DFT results

HfZrO4 (space group Pc), C on O's site next to Y on Hf's site, polar orthorhombic phase, Hf and Zr in alternate (001) planes, charge 0, spin 1/2, on the O site with 2 Hf and 2 Zr at a mean 2.19 Å, about C1 symmetry, nucleus: O with 2 Zr at 1.99 to 2.15 Å and 1 Y at 2.25 Å, 2.62 Å from the atom with the most spin by DD-PBE0 on HSE06 geometries (remark: this charge is never the stable one; the sign means little, as η is near 1) => ¹⁷O C_Q 1.07 MHz
pristine (-111) facet of m-HfO2, F atom (in F5W; bonded to W; 1.9 Å above the adsorbate-free surface's top heavy atom; one of 2 alike) of the adsorbed product of the step WF6 → WF5* + F*, adsorbate coverage of 0.76 per nm² by r2SCAN ΔSCF on r2SCAN+rVV10 geometries (remark: its lab check passed, but had no case like this; the product may have lower forms; less sure, as electrons probably drifted into a level that the hole pulls down) => F 1s core ionization energy (relative to the vacuum level of the surface with no adsorbate, calibrated using one experimental peak) 690.57 eV
4H-SiC, complex of a carbon-site vacancy and a sulfur substitutional on carbon, hk configuration on C sites, total magnetic moment 0 μ_B for q = +2 and 1 μ_B for q = +1 by HISS (remark: from an extrapolated curve; such barriers missed their lab check, and real ones can be far lower) => classical activation energy for electron capture at charge +2, from the CC diagram 0.46 eV
Hf-doped GaN (P63mc, 1.39% of Ga sites substituted, 6.1×10²⁰ cm⁻³), regularly spaced neutral dopants, constrained to the pristine r2SCAN cell, no SO coupling by LAK on r2SCAN geometries (remark: not checked against measurements) => shift caused by doping in the lowest of the levels split from the top of the valence band -0.373 eV, spectral weight of the lowest sublevel of the split valence band edge 8 %, doping shift ΔE_v of the second-lowest-energy component of the split VB edge -0.015 eV, spectral weight (SW) of the second lowest of the levels split from the top of the valence band 89 %
Si2Cl6 on Ni-terminated δ-Ni2Si(100) (b < a < c setting) with 3.8 Cl nm⁻² preadsorbed, cell cross-section 1.05 nm^2 by optB88-vdW//rev-vdW-DF2 (remark: the same calculation in rev-vdW-DF2 missed its lab check on clean surfaces; the layer rearranges into a higher form than its reference, and a lower one may exist) => E_ad (negative = bound) -1.42 eV, E_ads − E_ads(clean surface), positive if weaker -0.23 eV
single cobalt adatom on cobalt (0001) with antimony on a quarter of the top-layer lattice sites by transition-state theory on RPBE (remark: not checked against measurements; the adatom is metastable, as it's lower once it enters or rearranges the surface; the added element's arrangement is assumed) => single-path hopping rate in the most favorable direction at 25 °C 48000 s⁻¹, single-path hopping rate in the most favorable direction at 100 °C 1.7e+06 s⁻¹, single-path hopping rate in the most favorable direction at 250 °C 9.6e+07 s⁻¹, single-path hopping rate in the most favorable direction at 400 °C 9.1e+08 s⁻¹
non-crystalline Ga-Zn oxide of metal composition Ga:Zn = 2:1, Zn atom (bonded to 4 O; 3.91 Å from the defect) at an O vacancy (charge 0; the missing O was bonded to 2 Ga and 1 Zn; nearest metals Zn at 1.6 Å, Ga at 1.7 Å, Ga at 2.4 Å, Ga at 3.1 Å and Ga at 3.2 Å) by r2SCAN meta-GGA (remark: such values missed their lab check; a learned potential made the glass) => QCC C_Q for Zn-67 -23.9 MHz, electric-field-gradient (EFG) asymmetry η 0.14
clean AlAs(001) with the β form of the centred (4×4) reconstruction, reaction PH2C(CH3)3(g) → PHC(CH3)3* + H* (dissociative adsorption) at the two atoms of one dimer (bare As and bare As), middle dimer of its block, 1.28 nm² cell by rev-vdW-DF2//r2SCAN+rVV10 (remark: not checked against measurements; other bonds change too) => energy of reaction from isolated reactants to product 0.89 eV
hexagonal La2O3, complex of a lanthanum-site vacancy and a hafnium substitutional on lanthanum, q = +1, S = 1/2, approximately C1 symmetry by HSE06 hybrid DFT (remark: a lower, rearranged state exists) => integrated spin density summed over all Hf sites 0.00 electrons, integrated spin density summed over all La sites 0.00 electrons, integrated spin density summed over all O sites 1.00 electrons
h-BN (space group P63/mmc), N on B's site next to a vacancy of B, at the measured lattice, charge -2, spin 1/2, about C1 symmetry, nucleus: N with 1 N at 1.42 Å and 2 B at 1.46 to 1.52 Å, 1.42 Å from the atom with the most spin by DD-PBE0 on HSE06 geometries => ¹⁴N Fermi contact hyperfine constant -3.68 MHz, axial part b of the ¹⁴N hyperfine interaction (A∥ = a_iso + 2b) 1.82 MHz, ¹⁴N NQCC 5.30 MHz, atomic spin population (Voronoi partitioning) 0.024 electrons
Ru(acac)2(CO)2 adsorbed on Ru(0001) precovered with 5.0 O per nm², 1.59 nm² cell, acac: acetylacetonate by RPBE//rev-vdW-DF2 (remark: the same calculation in rev-vdW-DF2 missed its lab check on clean surfaces) => E_ad (negative = bound) 1.03 eV, E_ads − E_ads(clean surface), positive if weaker 0.51 eV
Ni atom dissolved interstitially in amorphous As2Se3, +1 charge state, average over supercells by r2SCAN meta-GGA (remark: this method missed its lab check; a learned potential made the glass; the guest binds to a flaw of the glass in some cells; a lower path may be missing) => migration energy barrier to a distance of 10 Å, referenced to the lowest site 0.98 eV
non-crystalline In-Zn oxide of metal composition In:Zn = 2:1, O atom (bonded to 3 In and 1 Zn at 2.04 to 2.27 Å), non-defective cell, melt-quench realization 8 by HSE06 on r2SCAN geometries (remark: such values missed their lab check; a learned potential made the glass) => C_Q(¹⁷O) 2.42 MHz
non-crystalline In–Ga–Zn oxide with [In]:[Ga]:[Zn] = 2:1:3, O atom (of a hydroxyl; neighbours Ga at 1.90 Å (which has 4 O), In at 2.61 Å (6 O); H at 0.984 Å; 0.98 Å from the defect) at interstitial H (charge +1; as a hydroxyl; nearest metals Ga at 2.4 Å, In at 2.6 Å, In at 2.7 Å, In at 2.8 Å and In at 3.1 Å), spectrum broadened by 1 eV, photon energies calibrated using the experimental ZnO peak by r2SCAN with half a core hole (remark: such values missed their lab check; a learned potential made the glass) => oxygen K-edge XAS onset (0.25 Mb cross-section threshold) 532.94 eV, O K-edge absorption centroid position in the 528–548 eV window 539.84 eV, energy position of peak 1 of 2 in the O K-edge X-ray absorption near-edge structure 540.4 eV, O K-edge XAS peak position (peak 2 of 2) 546.1 eV
unsupported (010) nanosheet comprising 6 cationic layers of orthorhombic Pca21-HfO2, polar axis c, 2×1 cell, bare, doped with 1 Ti for Hf per 53 Å² cell, dopants in the outermost cation layer at the face with the higher vacuum level before doping by one-shot HSE06 on r2SCAN+rVV10 orbitals and geometries (remark: the same calculation in r2SCAN+rVV10 missed its lab check) => E_seg (vs. middle of the film, negative = favorable) -0.727 eV per Ti
non-crystalline In-Zn oxide of metal composition In:Zn = 5:1, In atom (with a share of the trapped electrons; neighbours O at 2.18, 2.25, 2.28, 2.30 and 2.41 Å; nearest metal In at 3.14 Å; 1.65 Å from the defect) at an O vacancy (charge 0; the missing O was bonded to 3 In; nearest metals In at 1.7 Å, In at 1.8 Å, In at 2.1 Å, In at 3.5 Å and In at 3.8 Å) by r2SCAN ΔSCF (remark: not checked against measurements; a learned potential made the glass; it may ionize in a larger cell) => In 3d binding energy relative to the average for indium in the defect-free film -0.02 eV
the sublimation Zn4(C4H10NO)4(Me)4(s) → Zn4(C4H10NO)4(Me)4(g) (C4H10NO has SMILES CCN([O-])CC), molecular crystal, space group P21/c, 4 formula units per primitive cell by r2SCAN-D4//rev-vdW-DF2 (remark: the same calculation in rev-vdW-DF2 missed its lab check on differences between like compounds) => energy of sublimation in the static-lattice approximation 143.0 kJ mol⁻¹, ΔH_subl at 298 K (est., static energy less 2RT) 138.0 kJ mol⁻¹, D4 London dispersion contribution to the sublimation energy (no vibrations) 99.0 kJ mol⁻¹
RuSi (space group Pm-3m), nickel diffusion by exchange with a vacancy, substitutional on the Si site, paired with a Si vacancy, chemical potentials limited by the elemental phases or spontaneous vacancy formation, competing compounds neglected by r2SCAN meta-GGA (remark: this method missed its lab check; may not be converged with the cell's size; diffusion in real samples may be far faster) => activation energy of diffusion with equilibrium vacancies, Ru-rich 3.10 eV, activation energy of diffusion with equilibrium vacancies, Si-rich 3.37 eV
non-crystalline Ga-Zn oxide of metal composition Ga:Zn = 5:1, O atom (neighbours Ga at 1.89 Å (which has 5 O), Ga at 1.92 Å (5 O), Ga at 2.04 Å (5 O)), quenched sample no. 7, free of defects, convolved with a 1 eV broadening function, energies calibrated on the observed peak of ZnO by r2SCAN with half a core hole (remark: such values missed their lab check; a learned potential made the glass) => oxygen K-edge XAS onset (0.25 Mb cross-section threshold) 532.14 eV, O K-edge absorption centroid position in the 528–548 eV window 539.26 eV, energy position of peak 1 of 2 in the O K-edge X-ray absorption near-edge structure 534.5 eV, O K-edge XAS peak position (peak 2 of 2) 542.2 eV
Ge, complex of interstitial oxygen and a nitrogen substitutional, at the measured lattice, charge 0, spin 1/2, about C1 symmetry, nucleus: O with 2 Ge at 1.77 to 1.80 Å, part of the defect, 3.48 Å from the atom with the most spin by PBEsol on HSE06 geometries (remark: rough, as it's sensitive to the k-mesh) => isotropic part of the ¹⁷O hyperfine tensor -3.85 MHz, electron–nuclear dipolar coupling constant T for ¹⁷O (A∥ = A_iso + 2T) -0.74 MHz
parallel CdI2-type ZnCl2-on-PtS2 bilayer in AbC BcA registry, stacking written from the bottom layer up, anion sites capitalized, lattice mismatch fully accommodated by strain by rev-vdW-DF2 with spin-orbit coupling (remark: not checked against measurements) => calculated bandgap 1.67 eV
cleavage of the Si–N bond of the silicon nitride cluster model SiF3-NHSiH3 by H3PO4 in aqueous solution, 1 further explicit water, [etchant] = 1 M, associative path, not the lowest found by ωB97M-V/C-PCM//B3LYP-D4 (remark: this method missed its lab check; ωB97M-V's Si-N barriers are far below those from measured etch rates) => ΔG‡(25 °C, largest rise from reactants or any earlier minimum) 51.1 kJ mol⁻¹
beta-Ga2O3, complex of a zinc substitutional on gallium and a sulfur substitutional on oxygen, charge -1, on the O site with 3 Ga at 1.84 to 1.94 Å and the Ga site with 4 O at 1.84 to 1.87 Å, atom: Zn with 3 O at 1.89 to 1.93 Å and 1 S at 2.21 Å, part of the defect by r2SCAN ΔSCF (remark: such values missed their lab check, which had only other elements) => Zn 2p XPS chemical shift vs. Zn on the Ga site (q = -1) 0.25 eV, initial-state contribution to the Zn 2p core-level shift relative to substitutional Zn on the Ga site in charge state -1 1.00 eV, final-state relaxation contribution to the Zn 2p BE shift (reference: Zn on the Ga sublattice at charge -1) -0.75 eV
hydrolysis of the Si–Si bond in the SiGe cluster model Si(OH)3-Si(GeH3)3 in aqueous solution, adduct-free direct route in pure H₂O, 3 explicit waters in addition to the reactants by ωB97M-V/C-PCM//B3LYP-D4 (remark: this method missed its lab check; the change with temperature is unreliable) => base-10 logarithm of the per-bond Eyring rate (s⁻¹) in neat water at 80 °C -1.6, base-10 logarithm of the per-bond Eyring rate (s⁻¹) in neat water at 160 °C -0.6